Simulation summary

When 1-octanethiol adsorbed on methyl-functionalized amorphous SiO2 (model of SiOCH) with 2.8 Si-CH3/nm² and 1.4 OH/nm² (surface cell area 2.90 nm²) is calculated with transition-state theory on ωB97M-V//r²SCAN+rVV10 (remark: not checked against measurements; one patch of a glass that a learned potential made; the slab may have a lower form), the Arrhenius activation energy of molecular desorption (250 °C) is 0.80 eV, the log10 of the rate constant of molecular desorption in s⁻¹ (150 °C) is 9.1, the log10 of the rate constant of molecular desorption in s⁻¹ (250 °C) is 11.0, the log10 of the rate constant of molecular desorption in s⁻¹ (350 °C) is 12.2 and the log10 of the rate constant of molecular desorption in s⁻¹ (450 °C) is 13.1. When HfCl4 adsorbed on a full inhibitor layer of CF3COOH (bound by CF3COOH → C2OF3* + O* + ½ H2; 3.4 per nm²), less one molecule per cell, on clean W(110) (surface cell area 1.48 nm²) is calculated with transition-state theory on r²SCAN+rVV10 (remark: not checked against measurements; with estimated vibrations), the Arrhenius activation energy of molecular desorption (250 °C) is 1.51 eV, the log10 of the prefactor of molecular desorption in s⁻¹ (250 °C) is 18.3, the log10 of the rate constant of molecular desorption in s⁻¹ (150 °C) is 0.4, the log10 of the rate constant of molecular desorption in s⁻¹ (250 °C) is 3.8 and the log10 of the rate constant of molecular desorption in s⁻¹ (350 °C) is 6.1.